{"formula": "Hf₄TeSe₃", "sg": "I4mm", "xc": "rVV10", "V/N [Å3/atom]": 22.5}